Simulation summary

Within DFT (r2SCAN), cubic Laves phase LuAl₂ (No. 227) is found to have a resistivity at 300 K of 21.0 μΩ cm.
intermetallic EuTl₃ (No. 194) was studied in DFT-PBEsol, where its resistivity at 300 K equals 36.0 μΩ cm.
dhcp cobalt was studied in DFT-PBEsol, where its resistivity at 300 K equals 2.6 μΩ cm. Experiment gives Co (hexagonal, P63/mmc) a resistivity of 5.6 μΩ cm (bulk).
Within DFT (r2SCAN), Sc₄GeTe₃ (No. 65) is found to have a resistivity at 300 K of 35.0 μΩ cm.
intermetallic MgRh₄Ga₃ (No. 166) was studied in DFT (r2SCAN), where its resistivity at 300 K equals 4.4 μΩ cm.
titanium silicide (Ti₃Si₂) (No. 127) was studied in DFT (r2SCAN), where its resistivity at 300 K equals 31.0 μΩ cm.
intermetallic NbPt₂ (No. 71) was studied in DFT (r2SCAN), where its resistivity at 300 K equals 12.0 μΩ cm.
intermetallic CaHg₂ (No. 191) was studied in DFT (r2SCAN), where its resistivity at 300 K equals 24.0 μΩ cm.
Within DFT (r2SCAN), Ba2ZnGa4Al3 (P-4m2) is found to have a resistivity at 300 K of 30.0 μΩ cm.
Within DFT (r2SCAN), intermetallic TiNiIrZn (No. 119) is found to have a resistivity at 300 K of 12.0 μΩ cm.
intermetallic Ba₂Bi (No. 139) was studied in DFT (r2SCAN), where its resistivity at 300 K equals 120.0 μΩ cm.
holmium ruthenium silicide (HoRuSi) (No. 62) was studied in DFT (r2SCAN), where its resistivity at 300 K equals 71.0 μΩ cm.